BaCuSF [P4/nmm], (111) surface | r²SCAN+rVV10 | γ_surf 0.72 J m-2
ScNi4As2 [P42/mnm] | DFT (r2SCAN) | magnetic moment 0.00 Bohr magnetons per atom
Fe7Mn [I4/mmm], helium interstitial | DFT (r2SCAN) | E_bind (single He interstitial) -3.77 eV | effective volume of one added helium atom 7.4 Å³ | change in the cell's net magnetic moment due to a single helium interstitial 0.42 μ_B
B5CLa [P4mm] | DFT (r2SCAN) | enthalpy of formation -0.36 eV per atom
N6Sr [Fddd], (011) facet | r²SCAN+rVV10 | semilocal electron affinity χ = E_vac − EC 2.61 eV | semi-local DFT ionization potential (IP) 6.71 eV
Ba4LiMo2N7 [P2/c] | hybrid DFT (HSE06) | calculated band gap 2.84 eV
Ge2V [P6_222] | DFT-PBEsol | atomic volume 14.2 A^3/atom
MgCd4Se5 [I-4] | r²SCAN+rVV10 | atomic volume 27.9 A^3/atom
Ba2GeO4 [Pna2_1] | r²SCAN+rVV10 | elongation of the crystal's equilibrium form 1.063 | flatness of the equilibrium crystal habit 1.07 | Wulff-averaged surface energy 0.93 J m-2
trirutile Bi2MgO6, NM calculation | DFT (r2SCAN) | atomic volume 12.7 A^3/atom
InO48Sr16Ta8Y7 [I4/m] | DFT (r2SCAN) | density 6.43 g/cm^3 | decomposition energy (negative if stable) 15 meV atom⁻¹ | cohesive energy 6.62 eV per atom
Ni5Si3 [P6_3/mcm] | DFT (r2SCAN) | modulus of rigidity 65 GPa | Young's modulus 175 GPa [expt.: Ni5Si3 (phase not stated): Young's modulus = 176.58 GPa]
CuO32Zr15 [P1] | DFT (r2SCAN) | atomic volume 11.2 A^3/atom
realgar (As4S4) [P21/c], interstitial Co | the study of a defect (r²SCAN+rVV10, against HSE06's band edges) | defect formation enthalpy at mid-gap EF under the growth conditions most favourable to the defect 1.74 eV | interstitial formation energy at mid-gap (elemental reference) 0.49 eV
Br9Nb2S4Tl5 [Immm], (101) facet | r²SCAN+rVV10 | γ_surf 0.22 J m-2
Zr15N16 [P-1], (13-1) surface, slab: large | learned potential, on a structure that it relaxed and DFT didn't | hydrogen adsorption energy predicted by a machine-learning interatomic potential on a structure optimised by the potential rather than by DFT -0.17 eV